DFT results

compound; space group; system; functional; result
HP3-silicon disulfide; -; ε_biax = -0.8% in the (001) plane; GGA-PBEsol; "E_strained − E_unstrained 0.249 meV/atom; average in-plane normal stress (+ tensile, − compressive) -0.174 GPa"
lanthanum oxytelluride (La2O2Te); I4/mmm; +2.25% strain along [110], no Poisson relaxation; GGA-PBEsol; "E_strained − E_unstrained 4.783 meV/atom; uniaxial normal stress (compression negative) 3.252 GPa"
barium trisulfide (BaS3); Aea2; uniaxially strained by +2.4% along [010]; LDA; "E_strained − E_unstrained 1.799 meV/atom; uniaxial normal stress (compression negative) 1.014 GPa"
Zn4MgSSe4; I-4m2; uniaxially strained by -1% along [001]; LDA; "E_strained − E_unstrained 0.322 meV/atom; uniaxial normal stress (compression negative) -0.457 GPa"
AlIn2N3; P3m1; uniaxially strained by -1.5% along [0001]; SevenNet-0+D3(BJ) (machine-learned potential); "E_strained − E_unstrained 2.566 meV/atom; uniaxial normal stress (compression negative) -3.910 GPa"
Zn2BeMnO4; I-42m; -2.4% strain along [110], no Poisson relaxation; PET-OMat-S (machine-learned potential); "E_strained − E_unstrained 4.399 meV/atom; uniaxial normal stress (compression negative) -5.396 GPa"
TiHf2S5Se; Cm; uniaxially strained by +1.5% along [100]; r2SCAN+D3(BJ); "E_strained − E_unstrained 0.427 meV/atom; uniaxial normal stress (compression negative) 0.400 GPa"
HgCaO2; R-3m; uniaxially strained by +1.5% along [11-20]; PET-OMAD-S (machine-learned potential); "E_strained − E_unstrained 0.906 meV/atom; uniaxial normal stress (compression negative) 1.140 GPa"
orthorhombic lanthanum tantalate; -; ε_biax = -2.4% in the (010) plane; GGA-PBEsol; "E_strained − E_unstrained 19.65 meV/atom; average in-plane normal stress (+ tensile, − compressive) -9.963 GPa"
Ca2CuO3; Immm; +1.5% uniaxial strain along [001], other dimensions held; PET-MAD-S 1.6 (machine-learned potential); "E_strained − E_unstrained 2.191 meV/atom; uniaxial normal stress (compression negative) 3.671 GPa"
CoTa2; I4/mcm; ε_biax = +2% in the (110) plane; EAM (force field); "E_strained − E_unstrained 9.487 meV/atom; average in-plane normal stress (+ tensile, − compressive) 4.738 GPa"
Al5As2P3; R3m; ε_biax = -1.5% in the (0001) plane; PET-MAD-S 1.6+D3(BJ) (machine-learned potential); "E_strained − E_unstrained 5.311 meV/atom; average in-plane normal stress (+ tensile, − compressive) -2.757 GPa"
HgNa2O2; I4/mmm; uniaxially strained by -1.5% along [100]; GGA-PBEsol; "E_strained − E_unstrained 0.915 meV/atom; uniaxial normal stress (compression negative) -1.089 GPa"
SiSn; P-6m2; ε_biax = +0.8% in the (0001) plane; SOGGA11; "E_strained − E_unstrained 1.340 meV/atom; average in-plane normal stress (+ tensile, − compressive) 1.061 GPa"
Li4RaSb2; R-3m; +1% biaxial strain in the (0001) plane; GGA-PBEsol; "E_strained − E_unstrained 1.207 meV/atom; average in-plane normal stress (+ tensile, − compressive) 0.761 GPa"
trinickel silicide (Ni3Si); Pm-3m; [110]–[001] shear strain: +4.5%; GFN1-xTB (tight binding); "E_strained − E_unstrained 1.780 meV/atom; stress in shear 0.922 GPa"
CaMgS2; P4/mmm; +3.6% biaxial strain in the (001) plane, other dimensions held; GGA-PBEsol; "E_strained − E_unstrained 24.75 meV/atom; average in-plane normal stress (+ tensile, − compressive) 4.967 GPa"
Ag2Al2Se3Te; C2; -1% biaxial strain in the (001) plane; GGA-PBEsol; "E_strained − E_unstrained 1.090 meV/atom; average in-plane normal stress (+ tensile, − compressive) -0.688 GPa"
TaKAs2; I-42d; ε_biax = -0.8% in the (001) plane; r²SCAN; "E_strained − E_unstrained 0.445 meV/atom; average in-plane normal stress (+ tensile, − compressive) -0.264 GPa"
cubic titanium(IV) sulfide; Fd-3m; ε_biax = -2.25% in the (110) plane; r²SCAN; "E_strained − E_unstrained 7.494 meV/atom; average in-plane normal stress (+ tensile, − compressive) -2.806 GPa"
MgCdSTe; Pmm2; -3% biaxial strain in the (001) plane; r²SCAN; "E_strained − E_unstrained 8.035 meV/atom; average in-plane normal stress (+ tensile, − compressive) -1.480 GPa"
Bi5SbWO12; P1; +4.5% biaxial strain in the (010) plane; r²SCAN; "E_strained − E_unstrained 17.56 meV/atom; average in-plane normal stress (+ tensile, − compressive) 3.395 GPa"
Al4GaP5; I-4; ε_biax = -0.5% in the (110) plane; r²SCAN; "E_strained − E_unstrained 0.539 meV/atom; average in-plane normal stress (+ tensile, − compressive) -0.846 GPa"
CsBrF2; Pnnm; +1.5% biaxial strain in the (010) plane; GGA-PBEsol; "E_strained − E_unstrained 0.581 meV/atom; average in-plane normal stress (+ tensile, − compressive) 0.224 GPa"